Computed values

Formula	Space group	System	Method	Remark	Result
tetragonal InCo₂MnN	P4/mmm	-	DFT (LDA)	-	calculated E_gap 0.0 eV
tetragonal MnTbSb₂	P4/nmm	-	DFT-PBEsol	-	a 4.247 Å; cell length c 9.899 Å; density 8.507 g/cm³; ⟨d_NN⟩ 2.869 Å; shortest bond length from Mn to its first coordination sphere 2.661 Å; longest Mn–X distance (X = first-shell neighbor) 3.327 Å
monoclinic K₂H₂Te	C2/c	-	AM05	-	G_VRH 6.71 GPa; VRH-averaged elastic modulus E 17.24 GPa; Poisson's ratio (Voigt–Reuss–Hill average) 0.285; longitudinal wave speed c_L in a polycrystal 3.002 km/s; transverse wave speed c_T in a polycrystalline solid 1.645 km/s
Co2GaGe	Fm-3m	-	SCAN+rVV10	-	magnetic moment per atom 0.4 Bohr magnetons per atom
cubic InSc₃O	Pm3̄m	-	MACE-MPA-0 (machine-learned potential)	-	volume 18 Å³ per atom
tetragonal SnNi₅Mg	P4/mmm	in the MgPd₅Sn lattice	DFT-r2SCAN	-	B_0 33 GPa
AlNF	C2/m	-	optB86b-vdW	doubtful	conduction-band effective mass 0.66 m_0
Fe5CoPd2Ni2	P4/mmm	-	DFT-r2SCAN	-	magnetic moment per atom 1.9 Bohr magnetons per atom
C16H2Br2F10N4	P-1	at 4 GPa	evGW0@r²SCAN	-	calculated minimum direct band gap 4.185 eV
trigonal Ru₂CaBaO₆	P3m1	-	DFT-r2SCAN	-	density 5.595 g/cm³; ⟨d_NN⟩ 2.090 Å; a 5.655 Å; cell length c 5.097 Å; ⟨d⟩ from the Ca site to its 3 NNs 2.330 Å
tetragonal Ir₂FeMo	P4/mmm	+2.4% axial strain along [001] at fixed cross-section	DFT-PBEsol	-	calculated E_gap 0.0 eV
monoclinic BiIn₂Ni₂Au₂Sb	Pm	-	DFT-PBEsol	-	ΔE_f -0.1 eV/atom
monoclinic GdSbO₄	P2/c	-	DFT-r2SCAN	-	magnetic moment per atom 1.2 Bohr magnetons per atom
MnSe2	P-3m1	spins up-up-down	rev-vdW-DF2	-	⟨d_NN⟩ 2.459 Å
cubic SnMg₂Se₄	Fd3̄m	-	DFT-r2SCAN	-	ΔE_f -1.0 eV/atom
hexagonal ScF₃	P6₃/mmc	-	BEEF-vdW	-	calculated E_gap 4.6 eV